DFT results

We ran r2SCAN+rVV10 on Sc7In3S12 (P21/m) and found that its elongation of the Wulff shape is 1.03, its flatness of the minimum-surface-energy crystal shape is 2.93, its Wulff area fraction of the main facet family is 57 %, its Wulff-averaged surface energy is 0.41 J/m^2, its formation energy at a particle size of 5 nm is -1.742 eV per atom and its sphericity (Wulff construction) is 0.73. We ran r2SCAN on a Mg2Ni3Cu(02-21) slab (R-3m) (no spin) and found that its WF is 4.2 eV. We ran r2SCAN on Ba8Hf3Ta4O24 (Cmmm) and found that its total magnetic moment per atom is 0.0 Bohr magnetons per atom. When Ni9Ir2Zn (P-3m1) is calculated with r2SCAN, the volume per atom is 11 Å3/atom. When the (100) surface of Tm6MgS8 (Fm-3m) is calculated with r2SCAN (remark: on the TmS side of (100), next to Tm), the Ea(H2* dissociation, r2SCAN) is 0.73 eV, the dissociative adsorption barrier of gas-phase H2 (r2SCAN) is 0.59 eV, the r2SCAN dissociative adsorption energy of H2 (adjacent fragments) is -0.16 eV and the r²SCAN transition state energy for dissociative chemisorption of H2 is 0.59 eV. When CsTlTi2O5 (Cm) is calculated with HSE06, the heat of formation is -2.5 eV per atom. We ran r2SCAN on TaIr7 (P4/mmm) (no spin) and found that its calculated density is 21.81 g/cc, its E_coh is 7.58 eV per atom and its DOS at the Fermi level is 0.676 per eV per atom. We ran r2SCAN on BaMgO2 (R-3m) and found that its volume per atom is 15 Å3/atom.